r2SCAN+rVV10 predicts that IrLiS₂ (P3m1) has a Bader charge on S of -0.73 e.